[r2SCAN with spin–orbit coupling] NaIBr4 in C2/c: spin splitting of the valence band = 0.00 meV, valence-band spin-splitting coefficient α = 0.00 eV Å, CB spin splitting = 0.00 meV, conduction-band spin-splitting constant α = 0.00 eV Å
[r2SCAN with spin–orbit coupling] RbHSeO4 in P212121: spin splitting of the valence band = 4 meV, CB spin splitting = 0.00 meV
[r2SCAN with spin–orbit coupling] HP2-SiS₂ in P2₁/c, monoclinic: spin splitting of the valence band = 0.00 meV, valence-band spin-splitting coefficient α = 0.00 eV Å, CB spin splitting = 0.00 meV, conduction-band spin-splitting constant α = 0.00 eV Å
[r2SCAN with spin–orbit coupling] Nb3O2Cl5 in Pnnm: spin splitting of the valence band = 0.00 meV, valence-band spin-splitting coefficient α = 0.00 eV Å, CB spin splitting = 0.00 meV, conduction-band spin-splitting constant α = 0.00 eV Å
[r2SCAN with spin–orbit coupling] Cs2La4Cu4S9 in C2/m: spin splitting of the valence band = 0.00 meV, valence-band spin-splitting coefficient α = 0.00 eV Å, CB spin splitting = 0.00 meV, conduction-band spin-splitting constant α = 0.00 eV Å
[r2SCAN with spin–orbit coupling] triclinic ZnGa₃ON₃ in P1, triclinic: spin splitting of the valence band = 0.00 meV, CB spin splitting = 0.00 meV
[r2SCAN with spin–orbit coupling] KTaSBr4 in C2: spin splitting of the valence band = 31 meV, CB spin splitting = 29 meV, conduction-band spin-splitting constant α = 0.21 eV Å
[r2SCAN with spin–orbit coupling] monoclinic C₁₂H₁₃NO₂ in P2₁, monoclinic: spin splitting of the valence band = 0.00 meV, CB spin splitting = 0.00 meV
[r2SCAN with spin–orbit coupling] Ba8RhAs3Cl4 in R-3m: spin splitting of the valence band = 0.00 meV, valence-band spin-splitting coefficient α = 0.00 eV Å, CB spin splitting = 0.00 meV, conduction-band spin-splitting constant α = 0.00 eV Å
[r2SCAN with spin–orbit coupling] rhombohedral HfH₂Po in R3m, rhombohedral: spin splitting of the valence band = 410 meV, CB spin splitting = 160 meV
[r2SCAN with spin–orbit coupling] rhombohedral NaTlSr₂Cl₆ in R3, rhombohedral: spin splitting of the valence band = 3 meV, CB spin splitting = 38 meV, conduction-band spin-splitting constant α = 0.27 eV Å
[r2SCAN with spin–orbit coupling] buetschliite (K₂Ca(CO₃)₂): spin splitting of the valence band = 0.00 meV, valence-band spin-splitting coefficient α = 0.00 eV Å, CB spin splitting = 0.00 meV, conduction-band spin-splitting constant α = 0.00 eV Å
[r2SCAN with spin–orbit coupling] rhombohedral RbLi₆NbO₆ in R3̄m, rhombohedral: spin splitting of the valence band = 0.00 meV, valence-band spin-splitting coefficient α = 0.00 eV Å, CB spin splitting = 0.00 meV, conduction-band spin-splitting constant α = 0.00 eV Å
[r2SCAN with spin–orbit coupling] orthorhombic Cs₂RbCaF₅ in Immm, orthorhombic: spin splitting of the valence band = 0.00 meV, valence-band spin-splitting coefficient α = 0.00 eV Å, CB spin splitting = 0.00 meV, conduction-band spin-splitting constant α = 0.00 eV Å
[r2SCAN with spin–orbit coupling] Bi4SnS7 in P21/m: spin splitting of the valence band = 0.00 meV, valence-band spin-splitting coefficient α = 0.00 eV Å, CB spin splitting = 0.00 meV, conduction-band spin-splitting constant α = 0.00 eV Å
[r2SCAN with spin–orbit coupling] triclinic C₁₀H₂₆O₆P₂Sn in P1̄, triclinic: spin splitting of the valence band = 0.00 meV, valence-band spin-splitting coefficient α = 0.00 eV Å, CB spin splitting = 0.00 meV, conduction-band spin-splitting constant α = 0.00 eV Å